Pd4Ge [Cmmm], neutral H interstitial, 30-atom cell | DFT-r2SCAN | maximum host-atom displacement: 0.054 Å
Ni6CuGe [P-6m2], neutral He interstitial, 24-atom cell | DFT-PBEsol | maximum host-atom displacement: 0.253 Å
Si15C [Cmm2], neutral Cu in an interstitial position, 32 atoms per supercell | DFT-r2SCAN | maximum host-atom displacement: 0.078 Å
Zr-Cu-Al compound ZrCuAl2 [P4/mmm], neutral C in an interstitial position, 32 atoms per supercell | DFT-r2SCAN | maximum host-atom displacement: 0.108 Å
cubic perovskite MgTlF3, neutral Cu in an interstitial position, 40 atoms per supercell | DFT-r2SCAN | maximum host-atom displacement: 0.455 Å
RbKTeF6 [P3], neutral Cu in an interstitial position, 27 atoms per supercell | DFT-r2SCAN | maximum host-atom displacement: 1.144 Å
Ti8N3O [C2/m], neutral N self-interstitial, 36 atoms per supercell | DFT-r2SCAN | maximum host-atom displacement: 0.159 Å
Mg2Cd3S3Te2 [Cm], neutral H interstitial, 30-atom cell | DFT-r2SCAN | maximum host-atom displacement: 0.461 Å
zirconium gallium carbide Zr10Ga6C [P-31m], neutral B in an interstitial position, 34 atoms per supercell | DFT-r2SCAN | maximum host-atom displacement: 0.089 Å
Li2UMo2O10 [P-1], neutral O vacancy (site 1 of 5), 30-atom cell | DFT-r2SCAN | maximum host-atom displacement: 0.544 Å
Cr-Au compound CrAu3 [I4/mmm], neutral Cr self-interstitial, 32 atoms per supercell | DFT-r2SCAN (remark: doubtful) | maximum host-atom displacement: 0.824 Å
ordered Hf0.75Ti0.25Se2 [P-3m1], neutral Ti self-interstitial, 36 atoms per supercell | r²SCAN+D3(BJ) | maximum host-atom displacement: 0.126 Å
sodium strontium lanthanum bromide NaSrLaBr6 [P3], neutral Na self-interstitial, 27 atoms per supercell | DFT-r2SCAN | maximum host-atom displacement: 1.113 Å
barium iridium silver carbide Ba2IrAgC [P4/mmm], neutral Ba monovacancy, 30 atoms per supercell | DFT-r2SCAN | maximum host-atom displacement: 0.980 Å
Ca-Zn-Ga-Sn compound Ca2Zn3Ga4Sn [P-4m2], neutral C in an interstitial position, 30 atoms per supercell | DFT-r2SCAN | maximum host-atom displacement: 0.314 Å
ScSi2TaO8 [I-4], neutral O interstitial, 24-atom cell | DFT-r2SCAN | maximum host-atom displacement: 0.826 Å